Computed values

a bilayer of α-In2Se3-type Al2Te3 (fourfold side down) on α-In2Se3-type Al2Te3 (fourfold side up) sliding from AcBbA BcCaB to AcBbA CaAbC stacking, sites lettered from the bottom, anions in capitals
functional: rev-vdW-DF2
remark: not checked against measurements; sensitive to the choice of valence shells; a change to the β form may be easier than sliding
interlayer slip barrier: 19.46 meV per unit cell
sliding energy barrier per unit area: 1.340 meV Å⁻²